{"formula": "Mn4Co5Zn", "sg": "P4/mmm", "case": "(1 1 0) facet, slab: large", "xc": "learned potential, on a structure that it relaxed and DFT didn't", "ΔE_S* (MLFF energy and relaxation, not DFT-relaxed) [eV]": -2.55}
{"formula": "CoPd2Te2", "sg": "Ibam", "case": "(001) surface, slab: large", "xc": "learned potential, on a structure that it relaxed and DFT didn't", "ΔE_S* (MLFF energy and relaxation, not DFT-relaxed) [eV]": -0.82}